Calculated properties

Q: What does r2SCAN ΔSCF give for the C_Al–Cl_O pair in sapphire (alumina) (charge +2, atom: O with 1 C at 1.30 Å and 2 Al at 1.97 to 2.06 Å, 1.3 Å from the defect) (remark: such values missed their lab check)?
A: The ΔEB(O 1s) relative to the perfect crystal is 3.13 eV, the initial-state contribution to the O 1s core-level shift relative to the perfect crystal is 3.16 eV and the final-state contribution to the O 1s core-level shift relative to the perfect crystal is -0.03 eV.

Q: What does RPBE on r2SCAN geometries give for Mn on C's site in TaC (Fm-3m) (rich limits set by the pure elements or spontaneous vacancies, ignoring other compounds) (remark: not checked against measurements)?
A: The heat of solution of bulk manganese at the Ta-rich limit is 4.52 eV and the heat of solution of bulk manganese at the C-rich limit is 4.93 eV.

Task: estimate the rev-vdW-DF2 result for the reaction 31/4 RhSi(s) + Rh(Me-amd)(CO)2(g) → 7/4 Rh5Si3(s) + 1/2 Si3N4(s) + SiO2(s) + 15/4 C(s) + 9/4 CH4(g) (Me-amd: N,N'-dimethylacetamidinate) (remark: this method missed its lab check, putting depositions too far uphill).
Answer: E_elec(products) − E_elec(reactants) -9.70 eV, Gibbs free energy of reaction at 200 °C and 1 bar partial pressure of each gas -9.87 eV, Gibbs free energy of reaction at 300 °C and 1 bar partial pressure of each gas -9.89 eV and Gibbs free energy of reaction at 400 °C and 1 bar partial pressure of each gas -9.89 eV

Task: estimate the RPBE//rev-vdW-DF2 result for the surface step MoO2(CH3)Cl* + H* → MoO2Cl* + CH4* on the (110) face of molybdenum (remark: this method puts whole depositions too far uphill).
Answer: reaction energy with each species adsorbed separately -0.12 eV

Q: What does optB88-vdW//rev-vdW-DF2 give for the decomposition of chemisorbed or physisorbed CH2CHCHC to surface-bound CHCHCHC and H on N/Ti-terminated TiN(100) (remark: the same calculation in rev-vdW-DF2 missed its lab check)?
A: The energy barrier for the surface reaction from the adsorbed initial state is 1.32 eV.

Q: What does r2SCAN meta-GGA give for a Ga atom (bonded to 4 O; 2.79 Å from the defect) at interstitial H (charge -1; as a hydroxyl; nearest metals Ga at 2.4 Å, In at 2.5 Å, Ga at 2.8 Å, Ga at 2.9 Å and In at 3.0 Å) in a-In–Ga–Zn–O with cation ratio In:Ga:Zn = 1:2:1 (remark: such values missed their lab check; a learned potential made the glass; it may ionize in a larger cell; metals trap two of the electrons, and in HSE06 such forms are almost never as stable as charge +1; includes a lasting rearrangement of the glass; the sign means little, as η is near 1)?
A: The NQCC C_Q for Ga-71 is 9.2 MHz and the quadrupole asymmetry parameter η is 0.96.

Q: What does r2SCAN ΔSCF on r2SCAN+rVV10 geometries give for an O atom (in C3CoNO4; bonded to N, and to Si of the surface) of reacted Co(CO)3(NO) (inserted into a surface Si-Si bond) on H-covered Si(100)-p(2×1) with all dimers doubly occupied (one H per dimer Si) (coverage = 0.85/nm2) (remark: not checked against measurements; other products may be lower; less sure, as electrons probably drifted into a level that the hole pulls down)?
A: The O 1s core-level shift (CLS) from the line of O bound to N in gas-phase Co(CO)3(NO) is -3.76 eV and the O 1s final-state shift (screening part only) vs. N-bonded O in Co(CO)3(NO)(g) is -1.54 eV.

Task: estimate the DFT (PBEsol) result for 6-atom Au cluster on the W(110) surface (most favorable adsorption geometry found, cluster unreacted with the surface) (remark: the same calculation in r2SCAN+rVV10 missed its lab check; a larger cell may hold a lower, longer shape).
Answer: Eb/n relative to isolated adatoms (positive = attractive) 0.10 eV, dissociation energy for loss of one atom as an isolated adatom 0.19 eV, energy per atom above the bulk-metal reference -0.49 eV, mean adsorption energy per atom relative to free atoms (positive = exothermic) 4.22 eV, reaction energy for dissociation into adsorbed fragments of 4 and 2 atoms 0.32 eV and reaction energy for dissociation into adsorbed fragments of 3 and 3 atoms 0.29 eV

Task: estimate the HSE06 hybrid DFT result for a Si dangling bond (backed by three C) near the interface of SiO2 on the polar faces of 4H-SiC (model 3) (0.6 Å into the 4H-SiC from interface 1, the Si face, (0001), of 4H-SiC against SiO2, total charge +1, reaction: Si-H → bare Si + H in a nearby bond) (remark: one path at one site in one model; the bonds that change differ from those named; this method missed its lab check).
Answer: reverse activation energy 0.98 eV

Q: What does r2SCAN meta-GGA give for O_i in a-In-Zn-O (In:Zn = 5:1) (site that forms a peroxide in charge state 0, with one O bonded to In at 2.26 and 2.33 Å and the other to Zn at 2.06 Å and In at 2.29 and 2.36 Å) (remark: a learned potential made the glass; not checked against measurements, and a related check on crystals missed; a single hole may be bound too weakly; one site in one model)?
A: The effective correlation energy U is -0.23 eV.

Q: What does r2SCAN+rVV10 give for SiMe2(NMe2)2 adsorbed on fluorinated monoclinic HfO2(-111), with 18.3 F per nm² (non-dissociative adsorption, θ = 0.76 nm⁻²) (remark: the surface is metastable, as it has a lower form; a bond of the surface opens)?
A: The Bader charge on the adsorbate (net, positive for electron loss) is 0.31 e and the shift in the local vacuum level above the surface upon adsorption is -2.73 eV.

Q: What does RPBE on r2SCAN geometries give for an extra Ir atom in amorphous W50Si20N30 (relaxed from the largest voids, mean over sites) (remark: not checked against measurements; a learned potential made the glass)?
A: The solution energy with bulk iridium as the reference state is 0.37 eV.

Q: What does r2SCAN-D4//ωB97X-D3(BJ) give for an intermediate in the gas-phase exchange of ligands between NbF5 and AlI3 to give NbF4I and AlFI2 (total spin 0, having both the existing and the new bonds) (remark: not checked against measurements)?
A: The relative enthalpy ΔH at 298 K (isolated reactants taken as zero) is -98.2 kJ/mol.

Q: What does PBE0-D3(BJ)//ωB97X-D3(BJ) give for gaseous IrBr2⁺ (quintet, cation of: iridium dibromide) (remark: the singlet is spin-contaminated, so the true gap may differ much; a ground state's spin is unsure)?
A: The ΔE(quintet → singlet) excluding zero-point energy is 0.40 eV.

Q: What does r2SCAN + harmonic transition-state theory give for S diffusing interstitially in cubic ruthenium monosilicide (RuSi) (Pm-3m) (P_H2S = P_H2 = 1 bar, hypothetical dilute solution with compound formation suppressed) (remark: not checked against measurements; the small cell strains the interstitial, raising its energy; the small cell strains the saddle, raising its energy)?
A: The log10 permeability in atoms/(m·s) at 100 °C is -88.0, the log10 permeability in atoms/(m·s) at 400 °C is -40.0 and the log10 permeability in atoms/(m·s) at 800 °C is -17.6.

Task: estimate the transition-state theory on rev-vdW-DF2//r2SCAN+rVV10 result for the reaction RuO4 → RuO3* + O* at a full inhibitor layer of butanoic acid (bound by nPrCOOH → C4H7O2* + ½ H2; 6.1 per nm²), less one molecule per cell, on bare (111) face of copper (1.48 nm² slab cell, gas phase at 10 Pa) (remark: not checked against measurements; from a constrained structure, not a true saddle; the adsorbed precursor is ionized, so this holds only at about one per cell; the inhibitors move aside, over an unknown barrier; the rate leaves out the wait in a deeper state, so may be far too fast; the top may be a constrained point on the way into the layer; with estimated vibrations).
Answer: log10 of net reaction events per site per second at 150 °C, disregarding competing reactions 3.2, log10 of net reaction events per site per second at 250 °C, disregarding competing reactions 2.6 and log10 of net reaction events per site per second at 350 °C, disregarding competing reactions 0.9

Task: estimate the HSE06 on r2SCAN geometries result for an O atom (bonded to 1 Ga and 3 Zn; 3.10 Å from the defect) at an O vacancy (charge +2; the missing O was bonded to 1 In and 2 Zn; nearest metals In at 2.3 Å, Zn at 2.6 Å, Zn at 2.9 Å, Zn at 2.9 Å and Zn at 3.1 Å) in a-In–Ga–Zn–O with cation ratio In:Ga:Zn = 1:3:6 (remark: such values missed their lab check; a learned potential made the glass).
Answer: electric quadrupole coupling constant C_Q of the O-17 nucleus 0.63 MHz

Q: What does HSE06 (relaxed in HSE06) give for F on O's site in amorphous InGaZnO4 (at an O site originally bonded to Ga at 1.83 Å, Ga at 1.85 Å, Zn at 1.96 Å) (remark: a learned potential made the glass; not checked against measurements; one site in one model)?
A: The V_O filling energy per ½F2 (charge 0 vacant, +1 occupied, εF at the CBM, negative if energy is released) is -4.08 eV and the V_O filling energy per ½F2 (charge +2 vacant, +1 occupied, εF at the CBM, negative if energy is released) is -4.16 eV.

Task: estimate the r2SCAN-D4//ωB97X-D3(BJ) result for gaseous ClO⁺ (triplet, cation of: chlorine monoxide) (remark: the singlet is spin-contaminated, so the true gap is probably about twice this).
Answer: electronic energy difference (singlet minus triplet) 0.45 eV

Q: What does HSE06 on r2SCAN+rVV10 geometries give for HfO2 (polar orthorhombic Pca2₁) doped with Gd on 6.25% of the cation sublattice and charge-balanced by vacancies on 1.56% of O sites ((001) film, εxx = εyy = 0%, single SQS cell (Hf30Gd2O63)) (remark: not checked against measurements; 4f levels left out)?
A: The computed electronic band gap (counting any defect levels) is 4.91 eV.

Task: estimate the DFT (PBEsol) result for Al–Y co-doped polar o-phase ZrO2 (Pca2_1) with Al on 3.12% and Y on 3.12% of cation sites, compensated by vacancies on 1.56% of O sites (zero stress, single Zr30AlYO63 SQS, single domain, axis 1 ∥ long axis, axis 3 ∥ P (fluorite reference)) (remark: not checked against measurements).
Answer: 33 component of the piezoelectric stress tensor e -1.55 C m⁻², 31 component of the piezoelectric stress tensor e -1.56 C m⁻², 32 component of the piezoelectric stress tensor e -1.69 C m⁻², 15 component of the piezoelectric stress tensor e -0.20 C m⁻² and 24 component of the piezoelectric stress tensor e 0.84 C m⁻²

Task: estimate the transition-state theory on PBE0-D3(BJ) on r2SCAN+rVV10 geometries result for one H2 molecule in low-density amorphous SiO2 network (remark: not checked against measurements; the glass is a bond-switching model; may be far too high, as there is hardly a barrier; uncertain by an order of magnitude or more; a real film may be far more permeable; in some cells the top is approximate, as no saddle converged, or one of the path's saddles is unconfirmed, so the barrier may be too low).
Answer: log₁₀[P/(mol m⁻¹ s⁻¹ Pa⁻¹)] for the dilute gas at 25 °C, 5-cell median -11.6, log₁₀[P/(mol m⁻¹ s⁻¹ Pa⁻¹)] for the dilute gas at 200 °C, 5-cell median -11.7, log₁₀[P/(mol m⁻¹ s⁻¹ Pa⁻¹)] for the dilute gas at 400 °C, 5-cell median -11.7 and log₁₀[P/(mol m⁻¹ s⁻¹ Pa⁻¹)] for the dilute gas at 900 °C, 5-cell median -11.6

Task: estimate the HSE06 hybrid DFT result for an O vacancy near the interface of Al2O3 on Al0.25Ga0.75N(0001) (1.1 Å into the amorphous Al2O3 from interface 1, the Ga face, (0001), of Al0.25Ga0.75N against Al2O3, at a site bonded to 2 Al + 1 Ga, Fermi level at the VBM of Al0.25Ga0.75N, against O2 molecules) (remark: one site in one model; a lower structure may be missing; not checked against measurements).
Answer: formation energy of the +2 charge state 0.31 eV

Q: What does r2SCAN ΔSCF on HSE06 geometries give for a Hf atom (bonded to 7 O at 1.93 to 2.63 Å and 1 H at 1.96 Å; bonded to the added H; 1.3 Å into the monoclinic HfO2 from the interface) at interstitial H (charge -1; 1.2 Å into the monoclinic HfO2 from the interface) in a stack of m-phase HfO2(001) on an amorphous SiO2 layer (remark: atoms' shifts narrowly missed their lab check; one small model of the interface; the frozen core made Hf's shifts 21% too large in test molecules)?
A: The ΔBE (Hf 4f, same atom, with defect minus without) is -0.50 eV.

Q: What does r2SCAN+rVV10 give for tetragonal (P42/nmc) Hf0.5Zr0.5O2 with S on 3.12% of the anion sites (relaxed lattice parameters and positions (zero stress), one Hf16Zr16O62S2 SQS, no configurational averaging) (remark: the tetragonal cell is distorted, and is tetragonal only on average)?
A: The effective coordination number of sulfur is 3.9 and the average bond length of S is 2.545 Å.

Q: What does PBEsol on HSE06 geometries give for a C_N center in beta-silicon nitride (charge 0, spin 1/2, on the N site with 3 Si at a mean 1.73 Å, about C3h symmetry, nucleus: Si with 4 N at 1.73 Å, 4.32 Å from the atom with the most spin, mean of 6 alike)?
A: The spin density integrated over the atom's Voronoi cell is 0.001 electrons.

Q: What does harmonic transition-state theory on r2SCAN+rVV10//rev-vdW-DF2 give for the reaction Ru(dmpd)2* + H* → Ru(dmpd)* + Hdmpd* on Ru(10-11) (Hdmpd: 2,4-dimethyl-1,3-pentadiene, dmpd: 2,4-dimethylpentadienyl) (remark: the same calculation in rev-vdW-DF2 missed its lab check on barriers; the path may rise further; only an estimate, as no saddle converged)?
A: The log10 of the forward rate coefficient in s⁻¹ per surface site at 200 °C, for unit coverages of the reactants is -3.2, the log10 of the forward rate coefficient in s⁻¹ per surface site at 300 °C, for unit coverages of the reactants is -0.5, the log10 of the forward rate coefficient in s⁻¹ per surface site at 400 °C, for unit coverages of the reactants is 1.5 and the log10 of the reverse rate constant in s⁻¹ at 300 °C, per site at unit coverages is -35.5.

Q: What does LC-ωPBE-D3(BJ)/SMD//B3LYP-D4 give for the aqueous cleavage of the Ge-Ge bond of GeH(GeH3)F-GeH3 (a cluster model of germanium) by HF (3 further explicit waters, etchant at 1 mol/L, associative path) (remark: this method missed its lab check)?
A: The relative Gibbs energy of the pre-reactive complex (25 °C, separated reactants as zero) is 24.7 kJ/mol, the ΔG of the first intermediate (adduct) vs. separated reactants at 25 °C is 45.3 kJ/mol, the G_rel of intermediate 2 after bond scission and attachment of a new group to the center (25 °C, reference: separated reactants) is 163.5 kJ/mol and the relative Gibbs energy of the post-reaction complex (25 °C, separated reactants as zero) is 16.2 kJ/mol.

Q: What does ωB97M-V//ωB97X-D3(BJ) give for the loss of Cl⁻ from CCl2Br on gas-phase electron attachment to leave neutral CClBr (remark: not checked against measurements)?
A: The thermodynamic threshold (T = 0 K) is -0.68 eV.

Task: estimate the scalar-relativistic CCSD(T) result for a pair of neutral Cr and Xe atoms in vacuum (collision: head-on, energy: CM frame, electronic state: lowest found) (remark: not checked against measurements; less sure, as one determinant describes the pair poorly).
Answer: distance of closest approach r0 at E = 10 eV 1.761 Å and distance of closest approach r0 at E = 3000 eV 0.4404 Å

Task: estimate the LAK on r2SCAN geometries result for a Zn atom (neighbours O at 1.90, 1.99 and 2.06 Å; nearest metal Zn at 2.73 Å; 1.7 Å from the defect) with the most spin in its sphere at an O vacancy (charge +1; the missing O was bonded to 1 Ga and 2 Zn; nearest metals Zn at 1.7 Å, Zn at 1.8 Å, Ga at 2.5 Å, Zn at 2.7 Å and Zn at 2.8 Å) in amorphous Ga-Zn mixed oxide with a molar Ga-to-Zn ratio of 1:5 (remark: not checked against measurements; a learned potential made the glass; the isotropic part lacks core polarization; this form is never the stable one in HSE06).
Answer: contact hyperfine coupling to the Zn-67 nucleus 327 MHz, smallest-magnitude principal component of the zinc-67 hyperfine interaction 313 MHz, ⁶⁷Zn hyperfine principal value (intermediate in magnitude) 316 MHz and principal ⁶⁷Zn hyperfine coupling constant of largest magnitude 351 MHz

Task: estimate the optB86b-vdW on r2SCAN geometries result for a Cu_Ti center in hexagonal Ti2AlN (P6_3/mmc) (remark: not checked against measurements).
Answer: defect formation energy of dissolved Cu, chemical potentials fixed by bulk Cu and bulk Ti 2.96 eV